Simulation summary

* Al₈Te₂Se₃S₃ (Cm, no. 8): vdW-DF-C09 theoretical E_gap 1.1 eV
* (1 0 0)-oriented KLaTi₂O₆ surface (I4̄2m, no. 121), 5.5 Å thick layer: DFT (LDA) ionization potential 5.3 eV
* NiCuZn₂ (Pmmm, no. 47), Pd substitutional on Ni (Pd(Ni)), doped at 1 in 8, biaxially strained by -2.4% in the (010) plane (tetragonal {001}): DFT-PBE density of electronic states g(E) within roughly 0.4 eV on either side of the Fermi level 0.375 states/eV per atom
* Al5In2GaAs8 (I-4m2): DFT-PBEsol atomic volume 24 Å³ per atom
* TaIrSi (Pnma): optB88-vdW density of electronic states g(E) within roughly 0.4 eV on either side of the Fermi level 0.310 states/eV per atom
* ordered Si₀.₅Sn₀.₁₂₅Ge₀.₃₇₅ (P4̄3m, no. 215): PET-OMAD-S (machine-learned potential) atomic volume 23 Å³ per atom
* CdMgSSe (R3m), (11-20) surface, 8.3 Å film: DFT-PBEsol surface energy 0.4 J m-2
* Ga₅AlP₃Sb₃ (P3m1, no. 156): DFT-PBE theoretical electronic gap between occupied and empty levels 0.000 eV
* (112̄0)-oriented C₂Si surface (P3m1, no. 156), 8.8 Å thick layer: DFT-PBEsol (remark: doubtful: the gap is so narrow that the bands may be crossed or inverted) theoretical E_gap 0.1 eV
* Zr₄Te₃SSe₄, freestanding sheet: RPBE (remark: doubtful: it includes the strain energy of another functional's geometry) formation energy per atom -1.2 eV/atom
* TiSi (titanium monosilicide) (Cmmm, no. 65), (0 1 0) facet, 12.4 Å thick layer: PBE+rVV10L density of electronic states g(E) within roughly 0.2 eV on either side of the Fermi level 0.678 states/eV per atom
* (101̄0)-oriented RhCo surface (P6₃/mmc, no. 194), 9.0 Å thick layer: DFT-PBEsol avg. NN distance r_NN 2.506 Å, film thickness measured between the outermost atomic centers 7.781 Å, smallest interatomic separation 2.406 Å
* Al₂B₄P₃N₃ (C2, no. 5): DFT (r2SCAN) crystal density 3.072 g/cm³, avg. NN distance r_NN 1.733 Å, a-axis lattice constant 4.133 Å, cell parameter along the b axis 14.81 Å, lattice parameter c 4.129 Å, β (conventional cell) 96.81 °
* ordered AlP₀.₇₅As₀.₂₅ (I4̄2m, no. 121), -0.5% biaxial strain in the (001) plane: DFT (LDA) theoretical largest E_g near the Fermi energy 1.236 eV, theoretical electronic gap between occupied and empty levels 1.236 eV
* brucite MgH₂O₂: r2SCAN+D3(BJ) effective mass of electrons 0.45 m_e
* ordered Sn₀.₅Ge₀.₅S (Pmc2₁, no. 26), freestanding sheet, 2-layer stack: HSE06@PBE (remark: doubtful) E_vac − E_CBM 3.7 eV